MnCu3 (I4/mmm) by r²SCAN => magnetization M 0.00 Bohr magnetons per atom
rhombohedral Co₃Ni₂CuS₈ (R3m) by r²SCAN => magnetization M 0.00 Bohr magnetons per atom
monoclinic Sn₃CuAg₄Se₈ (C2/m) by r²SCAN => magnetization M 0.00 Bohr magnetons per atom
rhombohedral Rh₄Fe₃Mg (R3̄m) by r²SCAN => magnetization M 1.71 Bohr magnetons per atom